Calculated properties

[HSE06] Cd4PbTe5 in Imm2, no. 44: calculated band gap = 1.81 eV
[HSE06] WTl2Cl4Br2(110) slab in C2/m, no. 12, film thickness 11.4 Å (remark: doubtful): calculated band gap = 0.29 eV
[HSE06] Al4Cu5Co(010) slab in C2/m, no. 12, film thickness 7.9 Å: calculated band gap = 0.00 eV
[HSE06] SnCu2Tl2Se4(110) slab in Fmm2, no. 42, film thickness 4.0 Å: calculated band gap = 1.72 eV
[HSE06] PbLi2S2Se in Cmc21, no. 36: calculated band gap = 2.21 eV
[HSE06] Hf2CrRh in P4/mmm: calculated band gap = 0.00 eV
[LDA] SnAu(100) slab in Pnma, no. 62, film thickness 13.0 Å: calculated band gap = 0.00 eV; vs lab value: bulk SnAu (B8_1, P63/mmc): band gap 0 eV (a metal, no gap)
[HISS] LuSeO3F(010) slab in P21/m, no. 11, film thickness 6.9 Å: calculated band gap = 6.57 eV
[HSE06] Ca2C2At in C2/c, (010) surface, 4.2 Å film: calculated band gap = 0.00 eV
[r2SCAN+D3(BJ)] ZnCd4SSe4 in R3m, no. 160: calculated band gap = 1.09 eV
[SG4] TiCuSb in I4/mmm: calculated band gap = 0.00 eV
[HISS] InPtRh2(100) slab in I4/mmm, no. 139, film thickness 6.0 Å: calculated band gap = 0.00 eV
[HSE06] Al3Cu3Ni2 in P-62m, no. 189: calculated band gap = 0.00 eV
[HSE06] Pd3Cu2 in C2/m: calculated band gap = 0.00 eV
[PBEsol] MoNb10 in C2/m, no. 12: calculated band gap = 0.00 eV
[HSE06] thortveitite-type scandium pyrogermanate(110) slab, film thickness 15.4 Å: calculated band gap = 5.93 eV
[HISS] Hg4CdSeTe4 in Imm2, no. 44: calculated band gap = 0.42 eV
[HSE06] AlGaTi(001) slab in I41/amd, no. 141, film thickness 6.0 Å: calculated band gap = 0.00 eV
[HISS] Pd2Sc2Ca(100) slab in P4/mbm, no. 127, film thickness 11.7 Å: calculated band gap = 0.00 eV
[GW (G₀W₀@r2SCAN)] β-sodium borohydride(110) slab in P42/nmc, no. 137, film thickness 9.0 Å (remark: doubtful): calculated band gap = 9.68 eV
[HSE06] YNb2B6 in P6/mmm, (10-10) surface, 18.8 Å film: calculated band gap = 0.00 eV
[GAM] PtBaSi3 in I4mm, no. 107: calculated band gap = 0.00 eV; vs lab value: band gap 0 eV (BaNiSn3 type, a metal, no gap)
[GW (G₀W₀@HSE06)] Ga2In2SeS3 in Fmm2, no. 42 (remark: doubtful): calculated band gap = 0.75 eV
[SCAN] Pb8Sc3Zr5 in Cm, no. 8: calculated band gap = 0.00 eV